DFT results

cubic perovskite BaNbO3 (Pm-3m) by r2SCAN meta-GGA -> elastic shear modulus 99 GPa, Young's modulus 253 GPa
Ag2ZnSnTe4 (I-4) by r2SCAN meta-GGA -> elastic shear modulus 16 GPa, Young's modulus 42 GPa
La2Ag5Cd5 (Pmmm) by r2SCAN meta-GGA -> elastic shear modulus 30 GPa, Young's modulus 80 GPa
Al2CTe (I-42d) by r2SCAN meta-GGA -> elastic shear modulus 60 GPa, Young's modulus 148 GPa
CuSn2Sb3 (R3m) by r2SCAN+rVV10 -> elastic shear modulus 15 GPa, Young's modulus 43 GPa
BaH(OH) (Pnma) by r2SCAN meta-GGA -> elastic shear modulus 25 GPa, Young's modulus 62 GPa
InSbSe (P-3m1) by r2SCAN+rVV10 -> elastic shear modulus 15 GPa, Young's modulus 37 GPa
Ag2CdZn3Ga2Se8 (P1) by r2SCAN meta-GGA -> elastic shear modulus 21 GPa, Young's modulus 58 GPa
Sr2ZnGe2O7 melilite by r2SCAN meta-GGA -> elastic shear modulus 38 GPa, Young's modulus 100 GPa
Li3CuNb4O12 (P1) by r2SCAN meta-GGA -> elastic shear modulus 60 GPa, Young's modulus 156 GPa
Ag2GaBO4 (I-4) by r2SCAN meta-GGA -> elastic shear modulus 34 GPa, Young's modulus 94 GPa
Hf2Zn3 (Cmcm) by r2SCAN meta-GGA -> elastic shear modulus 76 GPa, Young's modulus 189 GPa